Within DFT-PBE, Fe3Co2Al8 [I-43m] is found to have a calculated gap between occupied and unoccupied bands at the sampled k-points (may overestimate the band gap, reported as 0 below 0.1 eV) of 0.00 eV.

RbVGe3O8 [Cm] was studied in DFT (r2SCAN), where its calculated gap between occupied and unoccupied bands at the sampled k-points (may overestimate the band gap, reported as 0 below 0.1 eV) equals 0.95 eV.